Calculated properties

Q: What does r2SCAN+rVV10 give for a surface Ga atom (bonded to 3 As, and to O of the adsorbate; 2.6 Å below the adsorbate-free surface's top heavy atom) beside intact adsorbed O2 on clean (110)-oriented In0.5Ga0.5As surface (coverage 0.69 × 10¹⁴ cm⁻²) (remark: the alloy is an ordered stand-in; a bond of the surface opens)?
A: The smallest bond length d(Ga–As) is 2.42 Å, the longest Ga-As bond distance is 2.46 Å and the Ga–O bond length to the adsorbate is 1.91 Å.